Simulation summary

Crystal  Case  Functional  Remark  Result
C on Si's site with added H near the interface of HfO2 on Si(001)  3.2 Å into the Si from interface 1, the upper (001) face of Si against HfO2  DFT (r2SCAN)  one site in one model; the passivant doesn't stay bonded at the defect; its depth differs with its charge; this method missed its lab check  O-H bond length (charge state +1) 0.965 Å; harmonic O-H stretch wavenumber (charge state +1) 3726 cm-1; anharmonic O-H stretch wavenumber (charge state +1) 3534 cm-1; harmonic O-D stretch wavenumber (charge state +1) 2713 cm-1; anharmonic O-D stretch wavenumber (charge state +1) 2611 cm-1
β-phase Si₃N₄ (0001) surface with areal densities of 6.0 NH₂/nm² and 6.0 NH/nm²  band of the wag of NH2 bonded to two Si (one mode per cell) at the reacting site after the step N-MoCl4* + NH3 → N-MoCl3(NH2)* + HCl (earlier: MoCl5 binds at N-H and loses Cl as HCl; one surface proton had also moved), 1.5 nm² surface cell  r2SCAN+rVV10  not checked against measurements; the product may have lower forms  infrared intensity (per cell, field normal to the surface) 10 km/mol
H adatom on the Ru(0001) surface with an initial PF₃ areal density of 2.9 nm⁻²  supercell area of 1.02 nm²  rev-vdW-DF2  -  net Bader charge on the adsorbate -0.25 e; work function change on adsorption -0.01 eV; highest harmonic wavenumber of the adsorbate 1106 cm-1
alpha-cristobalite SiO₂ (101) surface carrying 4.9 × 10¹⁴ single silanols/cm²  band of the Si-O stretch of O bonded to Si and Ta (mixed with the motion of the slab's own bonds; one mode per cell) at the reacting site before the step Ta-O-H* + HfCl4 → Ta-O-HfCl3* + HCl (earlier: TaCl5 binds at O-H and loses Cl as HCl, then H2O replaces the grafted group's Cl with OH, releasing HCl (four times)), 1.6 nm² surface cell  rev-vdW-DF2  such values missed their lab check in r2SCAN+rVV10  harmonic wavenumber 1008 cm-1
m-zirconium(IV) oxide  Mg dopant on a Zr site complexed with an O monovacancy, charge +1, spin 1/2, on the O site with 3 Zr at a mean 2.09 Å, about C1 symmetry, nucleus: Zr with 7 O at 2.09 to 2.34 Å, 3.9 Å from the atom with the most spin  r2SCAN on HSE06 geometries  this charge is never the stable one; the isotropic part is numerically unsure by about 3 MHz; the isotropic part lacks core polarization; in a test radical the isotropic part was over 25% off the all-electron value  isotropic ⁹¹Zr hyperfine coupling a 1.53 MHz
surface reaction AlH(CH₃)₂* → Al(CH₃)₂* + H* on NiAl (110), Al/Ni-terminated, carrying 3.7 Cp per nm² beforehand  supercell area of 1.64 nm²  harmonic transition-state theory on RPBE//rev-vdW-DF2  an adsorbed state may be short-lived; the layer rearranges into a higher form than its reference, and a lower one may exist  log10 of the backward rate constant in s⁻¹ (300 °C, per site at unit coverages) 12.3
the second transition state in the aqueous cleavage of the Ge-Ge bond of Ge(OH)3-GeH3 (a cluster model of germanium) by water (helped by H3PO4)  3 further explicit waters, etchant at 1 mol/L, associative path; at this point: Ge-O forms and H transfer  B3LYP-D4/C-PCM  -  Ge-Ge distance (bond to the leaving group) 2.458 Å; magnitude of the imaginary frequency 449 cm-1; Ge-O distance (forming bond) 2.046 Å; angle between the forming bond and the bond to the leaving group 93 degrees
Cl occupying the oxygen site in a-InGaZnO₄  EF at the CBM, chemical potentials referenced to ½Cl₂ and ½O₂  hybrid DFT (HSE06)  a learned potential made the glass; not checked against measurements  standard deviation over sites of the formation energy (charge +1) 0.67 eV
layered hexagonal phase of GaN with an indium cation fraction of 8.33%, constrained to stay flat  +1% biaxial strain relative to the wurtzite phase's (0001) plane, one Ga₄₄In₄N₄₈ SQS cell  r2SCAN+rVV10  not checked against measurements  energy relative to the wurtzite film 518.3 meV per formula unit
scission of surface-bound HCOOH into surface-bound HCO and OH on Ir(211) predosed with F to 12.8 atoms/nm²  supercell area of 1.09 nm²  r2SCAN+rVV10//rev-vdW-DF2  not checked against measurements; the layer rearranges into a higher form than its reference, and a lower one may exist  reaction energy (each species adsorbed separately) 0.52 eV
the reaction Rh(C2H4)2(acac)(g) + 7 NH3(g) → Rh(s) + 7 HCN(g) + 2 CO(g) + 29/2 H2(g)  acac: acetylacetonate  ωB97M(2) with measured sublimation enthalpies  the same calculation in ωB97M-V missed its lab check  reaction enthalpy at 298 K 13.78 eV
rutile-type TiO₂ with 1 La on the Ti sublattice and 1 Cl on the O sublattice per 16-formula-unit cell  stress-free Cm structure, most stable atomic arrangement found, ideal rutile cell setting (a ≤ b)  DFT (PBEsol)  the same calculation in r2SCAN+rVV10 missed its lab check; the rutile cell can't hold a distortion that may lower it; functionals disagree on whether it's polar; the cell is polar, so this may be a frozen ferroelectric's response; its symmetry isn't settled; undoped rutile TiO2 comes out much too soft  soft-mode frequency along a -14 cm-1; soft-mode frequency along b -14 cm-1; soft-mode frequency along c 82 cm-1; soft-mode share of the ionic permittivity along a 0.53; soft-mode share of the ionic permittivity along b 0.53; soft-mode share of the ionic permittivity along c 0.31